Formula & Symmetry & System & Functional & Remark & Enthalpy difference with respect to the Pm$\bar{3}$m structure [meV/atom] \\
\hline
Te & Pbam, no. 55 & external pressure of 4 GPa & PET-OMAD-S (machine-learned potential) & - & -0.93 \\
tetragonal BaTiO3 & P4mm & at 4 GPa & revPBE & - & -7.09 \\
tetragonal SrSnO$_{3}$ & - & external pressure of 7.5 GPa & revPBE+D3(BJ) & doubtful: it includes the strain energy of another functional's geometry & -52.01 \\
NaTaO$_{3}$ & Pnma, no. 62 & external pressure of 8 GPa & LDA & - & -70.89 \\
cubic SrZrO3 & Pm-3m & at 5 GPa, started as Pmmm & r²SCANh & doubtful: it includes the strain energy of another functional's geometry & 0.02 \\
Si & R$\bar{3}$m, no. 166 & external pressure of 10 GPa & PET-MAD-S 1.6 (machine-learned potential) & - & -2.35 \\
CsHgBr$_{3}$ & I4/mcm, no. 140 & external pressure of 0.5 GPa & r2SCAN & doubtful: it includes the strain energy of another functional's geometry & -0.70 \\